With r2SCAN + Boltzmann transport with a constant mean free path, we obtain for Nb5Si3B in P63/mcm (r2SCAN structure) (remark: not checked against measurements) an orbital contribution to the transverse MR ratio (3-axis avg., B·λ = 100 T·nm) of 4.6 %, an orbital contribution to the transverse MR ratio (3-axis avg., B·λ = 1000 T·nm) of 86 %, a longitudinal orbital MR (three-axis average, field × mean free path = 100 T nm) of 2.4 % and a longitudinal orbital MR (three-axis average, field × mean free path = 1000 T nm) of 30 %.
With r2SCAN+SOC + Boltzmann transport with a constant mean free path, we obtain for Ta3Sb in Pm-3n (at the r2SCAN equilibrium geometry) (remark: not checked against measurements) an orbital contribution to the transverse MR ratio (3-axis avg., B·λ = 100 T·nm) of 2.9 %, an orbital contribution to the transverse MR ratio (3-axis avg., B·λ = 1000 T·nm) of 98 %, a longitudinal orbital MR (three-axis average, field × mean free path = 100 T nm) of 0.43 % and a longitudinal orbital MR (three-axis average, field × mean free path = 1000 T nm) of 4.0 %.